## Mg4Se3S in Pmn2_1, N_{Se} center, site 4b, x/a = 0.25, y/b = 0.33, z/c = 0.12
r²SCAN+rVV10 with HSE06 band edges results
unpaired-electron count n_unp at a net charge of 0: 1
unpaired-electron count n_unp at a net charge of -1: 0.00

## YScSe3 (yttrium scandium selenide) in C2/m, F_{Se} center, Wyckoff 4i, x = 0.25, y = 0, z = 0.74, growth conditions giving the defect its lowest formation energy
r²SCAN+rVV10 with HSE06 band edges results
energy of defect formation with the Fermi level at the gap centre: 0.43 eV

## wurtzite InAs in P63mc, In on As's site, in the growth that favours it most
r²SCAN+rVV10 with HSE06 band edges results
E_f(q = +4, E_F = E_VBM): 2.52 eV
E_f(q = +3, E_F = E_VBM): 2.29 eV
E_f(q = +2, E_F = E_VBM): 1.90 eV
E_f(q = +1, E_F = E_VBM): 1.55 eV
E_f(q = 0, E_F = E_VBM): 1.81 eV
E_f(q = -1, E_F = E_VBM): 2.35 eV

## Mg7NiO8 (magnesium nickel oxide) in P4/mmm
r²SCAN+U results
net spin moment: 0.00 Bohr magnetons per atom

## Bi4(P2Se6)3 in P-1, (001) surface, ending in Se over Se and 3 Se
r²SCAN+rVV10 results
mean in-plane tensile surface stress: 0.0 N/m

## Ca0.754Mg0.246O in Fm-3m, random alloy
r²SCAN results
average volume per atom: 12.8 Å3/atom

## FeGaF6 (iron gallium fluoride) in R-3, (01-12)-oriented surface, top layer half a plane of F, then 2 F, FeGa, 2 F and 2 F
r²SCAN+U results
sphere-integrated magnetic moment of the topmost iron atoms: 3.89 Bohr magnetons

## wurtzite beryllia in P6_3mc, F_{O}-F_{O} complex
PBE0 results
E_bind (F_{O}^1+ + F_{O}^1+ → (F_{O}-F_{O})^2+, positive = bound): -0.72 eV
E_bind (F_{O}^1- + F_{O}^1+ → (F_{O}-F_{O})^0, positive = bound): 1.43 eV
E_bind (F_{O}^1- + F_{O}^1- → (F_{O}-F_{O})^2-, positive = bound): 0.60 eV

## RbH2PO3 in P21/c, Ca on Rb's site, site 4e at 0.05 0.02 0.23
r²SCAN with HSE06 band edges results
(1+/1−) CTL above the VBM: 5.97 eV
(1+/1−) CTL below the CBM: 2.13 eV

## Bi2GdO4Cl in P4/mmm, (1 1 4)-oriented surface, top layer BiO2, then GdCl
r²SCAN results
sphere-integrated magnetic moment of the topmost gadolinium atoms: 6.83 Bohr magnetons

## Pb(OH)Cl in Pnma, (001) surface, ending in Cl over H
r²SCAN results
empty surface state depth below E_C: 0.12 eV
mean in-plane tensile surface stress: 0.1 N/m

## HfZrO4 (HZO) in Pc, Sc_{Hf}-Si_{Hf} complex, ordered mixed crystal
HSE results
remark: some electrons of Sc_Hf–Si_Hf(-3) may be the host's own; some electrons of Si_Hf(-2) may be the host's own
E_bind (Sc_{Hf}^1- + Si_{Hf}^2- → (Sc_{Hf}-Si_{Hf})^3-, positive = bound): -0.15 eV